Computed values

polar orthorhombic (Pca21) Hf0.5Zr0.5O2 with Ca on 3.12% of the cation sites and W on 3.12% of the cation sites, stress-free, one quasi-random Hf15Zr15CaWO64 cell by r2SCAN+rVV10 -> effective coordination of Ca atoms 6.8, mean bond length around Ca 2.296 Å, effective coordination of Hf atoms 6.7, mean bond length around Hf 2.131 Å, effective coordination of Zr atoms 6.7, mean bond length around Zr 2.141 Å
Ca-doped polar orthorhombic Hf0.5Zr0.5O2 (Pca2₁) with Ca on 6.25% of cation sites and charge-compensating vacancies on 3.12% of O sites, clamped to the polar phase's (111) plane at -2% biaxial strain, in its own lowest orientation, one quasi-random Hf15Zr15Ca2O62 cell by r2SCAN+rVV10 -> effective coordination of Ca atoms 6.0, mean bond length around Ca 2.292 Å, effective coordination of Hf atoms 6.6, mean bond length around Hf 2.111 Å, effective coordination of Zr atoms 6.5, mean bond length around Zr 2.126 Å